Formula; Case; Functional; Remark; Result
(111) surface of iridium with 25% of its fcc hollows occupied by oxygen in a 2×2 superstructure; "Br atom (bonded to 3 Ir of the surface; Br-surface Ir 2.60 to 2.62 Å) of reacted SiBr4 (split into Br2Si (on Ir and O) and 2 × Br (on Ir)), coverage 0.98 per nm²"; r²SCAN ΔSCF on r²SCAN+rVV10 geometries; "not checked against measurements; other products may be lower"; "BE(Br 3d5/2) + Φ(adsorbate-free surface) − BE(Br 3d5/2, Br bonded to Si in SiBr4 gas) -1.84 eV; Br 3d5/2 BE shift, initial-state part (adsorbate-free surface WF added, reference: Br bonded to Si in gas-phase SiBr4) 1.49 eV; Br 3d5/2 BE shift due to final-state effects, referenced to Br bound to Si in SiBr4 vapor (WF of the adsorbate-free surface added to the BE) -3.33 eV"
(101) surface of α-cristobalite SiO2 with a single-silanol density of 4.9 nm⁻²; "Br atom (bonded to In; accepting an H bond from O; one of 3 alike) of intact adsorbed InBr3, coverage 0.61 per nm²"; r²SCAN ΔSCF on r²SCAN+rVV10 geometries; not checked against measurements; "Br 3d5/2 core-electron binding energy shift (ΔCEBE) relative to Br bound to In in an isolated InBr3 molecule -0.93 eV; ΔBE_initial(Br 3d5/2) vs. Br bonded to In in InBr3(g) -0.39 eV; screening contribution to the Br 3d5/2 binding energy shift with respect to Br bound to In in gaseous InBr3 -0.54 eV"